Simulation summary

| Compound | Symmetry | System | experiment | Theory | Remark | Result |
|---|---|---|---|---|---|---|
| ordered CoAuIn1.5Al1.5 | No. 6 | ε_biax = +2.4% in the (001) plane, all other strains zero | - | GGA-PBE | doubtful | density of states within about 0.2 eV of the Fermi energy 0.362 states/eV per atom |
| HfZrNbN3 | I4mm | +1% biaxial strain in the (001) plane | - | r²SCAN | - | density of states within about 0.2 eV of the Fermi energy 0.349 states/eV per atom; strain energy per atom 4.731 meV/atom; mean in-plane stress (negative in compression) 6.557 GPa |
| Ba-Al compound BaAl2 | No. 227 | - | - | r²SCAN | - | density of states within about 0.2 eV of the Fermi energy 0.518 states/eV per atom; VRH shear modulus G 32.66 GPa; Hill-averaged Young's modulus 78.47 GPa; elastic constant C11 86.45 GPa; elastic constant C12 22.46 GPa; elastic constant C44 33.11 GPa |
| Ti-W compound Ti2W5 | No. 69 | - | - | GGA-PBE | - | density of states within about 0.2 eV of the Fermi energy 0.836 states/eV per atom |
| ordered NbMoS2.5Se1.5 | - | two-dimensional structure, both in-plane lattice constants changed by +1% | - | GGA-PBE | - | density of states within about 0.2 eV of the Fermi energy 0.545 states/eV per atom; strain energy per atom 2.160 meV/atom; mean in-plane 2D stress (positive = tensile) 1.289 N/m |
| body-centered cubic Ta | - | - | shear modulus = 69 GPa (bcc (A2)), Young's modulus = 180 GPa (300 K), C11 = 267 GPa (bcc, single crystal, 298 K), C12 = 156 GPa (bcc) | WC | - | density of states within about 0.2 eV of the Fermi energy 1.321 states/eV per atom; average electron speed at the Fermi level 6.074 10⁵ m/s; VRH shear modulus G 69.87 GPa; Hill-averaged Young's modulus 188.5 GPa; elastic constant C11 285.6 GPa; elastic constant C12 168.7 GPa |
| HfMoCN | No. 156 | - | - | PBE+SOC | - | density of states within about 0.2 eV of the Fermi energy 0.366 states/eV per atom; average electron speed at the Fermi level 3.796 10⁵ m/s |
| Sc2GaP3 | P-6m2 | - | - | r²SCAN | - | density of states within about 0.2 eV of the Fermi energy 0.203 states/eV per atom |
| anti-CdI2-type Ti2O | P-3m1 | - | - | MS2 | - | density of states within about 0.2 eV of the Fermi energy 0.338 states/eV per atom; average electron speed at the Fermi level 4.085 10⁵ m/s |
| TaTi2CN2 | No. 156 | - | - | GGA-PBE | - | density of states within about 0.2 eV of the Fermi energy 0.636 states/eV per atom; spin polarisation in the vicinity of the Fermi level 28.82 %; maximum site-projected spin moment 0.526 μB |
| La-Pt-Pd compound La2Pt3Pd3 | No. 115 | - | - | DFT-LDA | doubtful | density of states within about 0.2 eV of the Fermi energy 0.481 states/eV per atom |
| fcc Cu | - | P = 7.5 GPa | - | GGA-PBE | - | density of states within about 0.2 eV of the Fermi energy 0.290 states/eV per atom; average electron speed at the Fermi level 11.03 10⁵ m/s |
| SrAu2As2 | P4/nmm | - | - | SCAN | - | density of states within about 0.2 eV of the Fermi energy 0.348 states/eV per atom |
| Mo-Pt-Ni-Al compound MoPtNiAl3 | No. 38 | uniaxial ε_[100] = +2.4%, ε⊥ = 0 | - | DFT-LDA | - | density of states within about 0.2 eV of the Fermi energy 0.629 states/eV per atom |
| ordered Zr0.5Ti0.5S2 | No. 166 | - | - | GGA-PBE | - | density of states within about 0.2 eV of the Fermi energy 0.428 states/eV per atom |
| Be | No. 194 | P = 16 GPa | - | DFT-LDA | - | density of states within about 0.2 eV of the Fermi energy 0.054 states/eV per atom; polarization-averaged intraband plasma energy 5.857 eV; bare in-plane plasma frequency ωp,ab 6.271 eV; Drude ħω_p (c-axis component) 4.925 eV; orientation-averaged ρλ product 18.38 10⁻¹⁶ Ω m²; bulk resistivity × MFP, basal plane 16.35 10⁻¹⁶ Ω m² |
| Li-Ti-Pt compound LiTiPt2 | No. 225 | - | - | GGA-PBE | - | density of states within about 0.2 eV of the Fermi energy 0.650 states/eV per atom; average electron speed at the Fermi level 4.926 10⁵ m/s |
| FeNbAs2Cl2 | No. 187 | (0001) biaxial strain, ε = +2% | - | GGA-PBE | - | density of states within about 0.2 eV of the Fermi energy 0.568 states/eV per atom; spin polarisation in the vicinity of the Fermi level 24.70 %; maximum site-projected spin moment 0.534 μB |
| Ni-Au-Sn compound Ni3Au3Sn2 | No. 25 | - | - | GGA-PBEsol | - | density of states within about 0.2 eV of the Fermi energy 0.586 states/eV per atom |
| B2 MgAg | Pm-3m | +3% uniaxial strain along [110] | - | DFT-LDA | - | density of states within about 0.2 eV of the Fermi energy 0.268 states/eV per atom; average electron speed at the Fermi level 12.76 10⁵ m/s; strain energy per atom 3.475 meV/atom; uniaxial tensile stress (negative in compression) 2.971 GPa |
| La2NP | No. 166 | (0001) biaxial strain, ε = -4.5% | - | DFT-LDA | - | density of states within about 0.2 eV of the Fermi energy 0.255 states/eV per atom; average electron speed at the Fermi level 3.395 10⁵ m/s |
| molybdenum gallium arsenide Mo6GaAs | No. 200 | ε_biax = +2% in the (001) plane, all other strains zero | - | GGA-PBE | doubtful | density of states within about 0.2 eV of the Fermi energy 0.507 states/eV per atom |
| β′-NbRu | - | +1% uniaxial strain parallel to [110] | - | r²SCAN | - | density of states within about 0.2 eV of the Fermi energy 1.070 states/eV per atom; average electron speed at the Fermi level 4.930 10⁵ m/s |
| cobalt silver magnesium antimonide CoAgMgSb | No. 31 | - | - | GGA-PBEsol | - | density of states within about 0.2 eV of the Fermi energy 0.596 states/eV per atom; maximum site-projected spin moment 0.001 μB |